{"compound": "MgGd3O", "space_group": "R-3m, #166", "system": "Cd_Mg, 1 in 6", "method": "DFT (r2SCAN)", "near-Fermi-level density of states (DOS, window half-width ≈ 0.4 eV) [states/eV per atom]": 0.747, "spin polarisation near the Fermi level [%]": -0.24, "net spin magnetization integrated over the cell [Bohr magnetons]": 0.159, "largest atomic spin magnetic moment [Bohr magnetons]": 7.138}